Simulation summary

Ba2YSnO6 in Fm-3m by r2SCAN meta-GGA -> bulk modulus B0 130 GPa
Co2NiAg in I4/mmm by EAM (force field) -> bulk modulus B0 147 GPa
Ti2V3Al in Amm2 by PET-MAD-S 1.6 (machine-learned potential) -> bulk modulus B0 126 GPa
MgTa2Se4 in Pnnm by r2SCAN meta-GGA -> bulk modulus B0 83 GPa
HfPd2Ag in P4/mmm by PET-OMat-S (machine-learned potential) -> bulk modulus B0 140 GPa
Sr2PdAg in Fm-3m by DFT (PBEsol) -> bulk modulus B0 41 GPa
Y2PdAg in Fm-3m by DFT (PBEsol) -> bulk modulus B0 88 GPa
CuSbSe in Pmn21 by DFT (PBEsol) -> bulk modulus B0 80 GPa
half-Heusler MnPtSn by DFT (PBEsol) -> bulk modulus B0 119 GPa
Ag2Cu7 in P-31m by DFT (PBEsol) -> bulk modulus B0 152 GPa
Li4YLu3Pt4Ge4 in P-43m by PET-OMAD-S (machine-learned potential) -> bulk modulus B0 110 GPa
TaNb2MoW2 in C2/m by PET-MAD-S 1.6 (machine-learned potential) -> bulk modulus B0 172 GPa
SrPd2InSi in P4/nmm by PET-OMat-S (machine-learned potential) -> bulk modulus B0 80 GPa
SrCa2O3 in P-3m1 by DFT (PBEsol) -> bulk modulus B0 107 GPa
Zn2Al3 in P-3m1 by DFT (PBEsol) -> bulk modulus B0 82 GPa
Ta8Co in I4/mmm by PET-OMat-S (machine-learned potential) -> bulk modulus B0 192 GPa
MgPt4Ni2Pd2 in Imm2 by EAM (force field) -> bulk modulus B0 199 GPa
La3Co2Ni4 in C2/m by PET-OMat-S (machine-learned potential) -> bulk modulus B0 86 GPa
Ni2ZrGe2 in P4/nmm by DFT (PBEsol) -> bulk modulus B0 164 GPa
Mg2Cd2S3Se in Cm by PET-OMat-S (machine-learned potential) -> bulk modulus B0 51 GPa
La3Pd2Pt2Ga4 in Immm by PET-MAD-S 1.6 (machine-learned potential) -> bulk modulus B0 83 GPa
ScTiIr in P-62m by DFT (PBEsol) -> bulk modulus B0 144 GPa
Y2S2Se in Immm by SevenNet-l3i5 (machine-learned potential) -> bulk modulus B0 49 GPa
AlIn5Sb6 in P31m by PET-OMAD-S+D3(BJ) (machine-learned potential) -> bulk modulus B0 48 GPa
ThSe2Cl2 in C2/m by PET-MAD-S 1.6+D3(BJ) (machine-learned potential) -> bulk modulus B0 18 GPa
YAu2In in P63/mmc by MACE-MPA-0 (machine-learned potential) -> bulk modulus B0 91 GPa
InSb (indium monoantimonide) by MACE-MPA-0 (machine-learned potential) -> bulk modulus B0 40 GPa [measured: bulk modulus 47 GPa (zincblende)]
Ba3SrPo4 in Pm-3m by r2SCAN meta-GGA -> bulk modulus B0 28 GPa
Ta5V2C7 in R-3m by MACE-MPA-0 (machine-learned potential) -> bulk modulus B0 339 GPa
Ir5Co in P-62m by MACE-MPA-0 (machine-learned potential) (remark: not the ground state) -> bulk modulus B0 344 GPa
Ca2Pd5PtAl4 in Cmmm by SevenNet-0 (machine-learned potential) -> bulk modulus B0 110 GPa
SrTiF6 (strontium fluorotitanate) in Fm-3m by DFT (PBEsol) -> bulk modulus B0 53 GPa